First-principles data

crystal, space group, case, method, remark, result
Li2TaNbO6, R-3, -, SevenNet-l3i5 (machine-learned potential), -, lowest zone-center optical phonon frequency (negative if imaginary) -99.74 cm^-1
InAlNSb, P3m1, -, PBE+D3, -, density of states within about 0.2 eV of the Fermi energy 0.232 states/eV per atom
LaGaO3, -, "film, in (100) orientation,, ca. 8 Å thick, outermost oxygen exchanged for sulfur", PBEsol+D3(BJ), -, electron affinity 4.79 eV
MoReS4, Pm, -, PET-OMAD-S (machine-learned potential), doubtful: it includes the strain energy of another functional's geometry, formation enthalpy -0.68 eV/atom